HSE06 + spin-orbit coupling run on Rb2(H3PO4)(SeO4) (Pc, #7), holes in the valence band (remark: The holes are so heavy that they may hop rather than move in bands, which the calculation assumes) finished: 900 K Seebeck coefficient when doped to 1e+18 carriers per cubic centimeter = 824 μV/K, 900 K Seebeck coefficient when doped to 1e+19 carriers per cubic centimeter = 626 μV/K, 900 K Seebeck coefficient when doped to 1e+20 carriers per cubic centimeter = 427 μV/K, 900 K Seebeck coefficient when doped to 1e+21 carriers per cubic centimeter = 228 μV/K